GGA-PBEsol run on Cl6IrMgRb in P312, neutral interstitial H atom, vs. pure elements, 27 atoms/cell finished: formation energy E_f = 1.01 eV